crystal	method	remark	reaction energy (each species adsorbed separately) [eV]
removal of the CH3C(CH)C(CH2)CH3 ligand from adsorbed Ru(CH3C(CH)C(CH2)CH3) on Ru(10-15) to form Ru* + CH3C(CH)C(CH2)CH3*	RPBE//rev-vdW-DF2	this method puts whole depositions too far uphill	0.35